| Compound | Symmetry | Method | Bader volume averaged over Sr sites [Å³] | Bader volume averaged over Al sites [Å³] | Bader volume averaged over Sb sites [Å³] |
|---|---|---|---|---|---|
| monoclinic SrAlSb<sub>2</sub> | C2/c | r²SCAN+rVV10 | 22.9 | 10.6 | 47.9 |